{"compound": "Sn2S3Se", "space_group": "P3m1", "system": "on the lattice of W2S3Se", "method": "PBE+D3(BJ)", "mean NN distance [Å]": 2.598}
{"compound": "rocksalt ScSb", "system": "under uniaxial strain of +2% in the [001] direction, other dimensions fixed", "method": "DFT-LDA", "mean NN distance [Å]": 2.877, "minimum distance from Sb to its nearest neighbors [Å]": 2.877, "maximum first-shell bond length around antimony [Å]": 2.934}
{"compound": "Sn2Sb2O5", "space_group": "P-3m1", "system": "on the lattice of Ge2Sb2O5", "method": "rev-vdW-DF2", "mean NN distance [Å]": 2.336, "Sn-site bond length averaged over the 6 nearest neighbours [Å]": 2.468}
{"compound": "Bi2Te2Se", "system": "freestanding sheet, +2% in-plane biaxial strain", "method": "GGA-PBEsol", "mean NN distance [Å]": 3.055, "vertical height h between the lowest and highest atoms [Å]": 7.049, "minimum distance from Bi to its nearest neighbors [Å]": 3.046, "maximum first-shell bond length around bismuth [Å]": 3.088}
{"compound": "Hf2CoNi3Si4", "space_group": "C222", "system": "under uniaxial strain of -3% in the [100] direction, other dimensions fixed", "method": "GGA-PBEsol", "mean NN distance [Å]": 2.329, "minimum distance from Co to its nearest neighbors [Å]": 2.214, "maximum first-shell bond length around cobalt [Å]": 2.214}
{"compound": "BaCdSb2", "space_group": "I4/mmm", "system": "(001)-plane biaxial strain: -4.5%, cell clamped out of plane", "method": "GGA-PBEsol", "mean NN distance [Å]": 3.042, "minimum distance from Ba to its nearest neighbors [Å]": 3.369, "maximum first-shell bond length around barium [Å]": 3.951}
{"compound": "VGe2", "space_group": "P6422", "system": "on the lattice of VSi2", "method": "GGA-PBEsol", "mean NN distance [Å]": 2.478, "Ge-site bond length averaged over the 10 nearest neighbours [Å]": 2.559}
{"compound": "HfTa", "space_group": "Cmmm", "system": "+1.5% shear deformation between [001] and [010]", "method": "GGA-PBE", "mean NN distance [Å]": 2.952, "minimum distance from Ta to its nearest neighbors [Å]": 2.952, "maximum first-shell bond length around tantalum [Å]": 2.969}